C5 Ta1 Ti4 [R-3m] by PBE -> mean density of states in a window of roughly ±0.4 eV centred on EF 0.211 states/eV per atom
Ru2 Ta1 Ti1 [P4/mmm], neutral Ta vacancy, 32 atoms/cell by PBEsol -> mean density of states in a window of roughly ±0.4 eV centred on EF 0.462 states/eV per atom
Ge2 Pb1 Si1 [P3m1] by PBE (remark: doubtful) -> mean density of states in a window of roughly ±0.4 eV centred on EF 0.117 states/eV per atom
Tc [Fm-3m] by WC -> mean density of states in a window of roughly ±0.4 eV centred on EF 1.082 states/eV per atom
C1 Hf2 N1 [P2/m], neutral Hf vacancy (site 1 of 4), 24 atoms/cell by r2SCAN -> mean density of states in a window of roughly ±0.4 eV centred on EF 0.127 states/eV per atom
ordered TaAs0.5P0.5 [Imm2], Nb replacing Ta (next to 2 As and 4 P), x_Nb = 5.56% by PBEsol -> mean density of states in a window of roughly ±0.4 eV centred on EF 0.192 states/eV per atom
Ge1 Hf3 Rh3 Si2 [P-6] by LDA -> mean density of states in a window of roughly ±0.4 eV centred on EF 0.586 states/eV per atom
ordered La3In4I0.5Cl0.5 [I4/m] by PBEsol -> mean density of states in a window of roughly ±0.4 eV centred on EF 0.470 states/eV per atom, formation energy referenced to the I4/mcm phases of La3In4Cl and La3In4I -8.736 meV atom⁻¹
MnCoP [P-62m] by LDA -> mean density of states in a window of roughly ±0.4 eV centred on EF 0.784 states/eV per atom, degree of spin polarisation around EF -21.83 %, highest spin moment of any atom 2.490 Bohr magnetons
Nb2SSe3 [P3m1] by GFN1-xTB (tight binding) (remark: doubtful: it relaxed to a cell whose proportions differ from the given one's by over 8%) -> mean density of states in a window of roughly ±0.4 eV centred on EF 1.047 states/eV per atom
Sn2GeSi [P3m1], B substituting for Si (next to 1 Ge and 3 Sn), 1 in 8 by r2SCAN -> mean density of states in a window of roughly ±0.4 eV centred on EF 0.116 states/eV per atom
ordered Sn0.25Ge0.75 [P3m1] by PBEsol -> mean density of states in a window of roughly ±0.4 eV centred on EF 0.132 states/eV per atom
Heusler Co2MnGa, neutral Co vacancy, 32 atoms/cell by r2SCAN -> mean density of states in a window of roughly ±0.4 eV centred on EF 0.727 states/eV per atom, degree of spin polarisation around EF 4.16 %, net spin magnetisation per cell 36.02 Bohr magnetons, highest spin moment of any atom 3.147 Bohr magnetons
Al1 Hf4 N3 [P63/mmc], neutral Al vacancy, 48 atoms/cell by r2SCAN -> mean density of states in a window of roughly ±0.4 eV centred on EF 0.299 states/eV per atom
Ca1 Pt4 Sc1 [F-43m] by WC -> mean density of states in a window of roughly ±0.4 eV centred on EF 0.672 states/eV per atom
ordered W0.75Mo0.25Ge0.25Si1.75 [Pmm2], neutral antisite Ge on the Si sublattice (site 1 of 5), 24 atoms/cell by r2SCAN -> mean density of states in a window of roughly ±0.4 eV centred on EF 0.115 states/eV per atom
Se4 Sn1 Ta1 [P-3m1] by PBE -> mean density of states in a window of roughly ±0.4 eV centred on EF 0.316 states/eV per atom
ordered Rb0.5K0.5Ba3 [P-6m2], neutral Ba vacancy (site 2 of 2), 24 atoms/cell by r²SCAN+SOC -> mean density of states in a window of roughly ±0.4 eV centred on EF 1.583 states/eV per atom
C2 In1 Sb1 Ti4 [P-6m2], neutral antisite Ti on the Sb sublattice, 32 atoms/cell by optB88-vdW -> mean density of states in a window of roughly ±0.4 eV centred on EF 0.614 states/eV per atom
rock-salt HfC [Fm-3m], neutral Hf vacancy, 32-atom cell by SCAN -> mean density of states in a window of roughly ±0.4 eV centred on EF 0.228 states/eV per atom
ZrVC2 [P4/mmm], under +1.5% of biaxial strain in the (001) plane by PBE -> mean density of states in a window of roughly ±0.4 eV centred on EF 0.457 states/eV per atom
As2 Co1 Mn1 Na2 [P-4m2], neutral Mn vacancy, 24 atoms/cell by optB88-vdW (remark: doubtful) -> mean density of states in a window of roughly ±0.4 eV centred on EF 0.535 states/eV per atom, degree of spin polarisation around EF 2.87 %, net spin magnetisation per cell 2.216 Bohr magnetons, highest spin moment of any atom 2.317 Bohr magnetons
ordered SnSi1.5Ge0.5C2 [Cm], As replacing C (next to 4 Sn), sublattice concentration 1/12 by PBEsol -> mean density of states in a window of roughly ±0.4 eV centred on EF 0.164 states/eV per atom
Nb2O3Se [P3m1], Ta substituting for Nb (3-fold site), under -3% of biaxial strain in the (0001) plane (on the ordered crystal's own axes), 12.5% Ta by PBE+D3(BJ) (remark: doubtful: the cells may differ in a second way, such as a distortion that only some of them made, so their differences needn't come from the stated change) -> mean density of states in a window of roughly ±0.4 eV centred on EF 0.637 states/eV per atom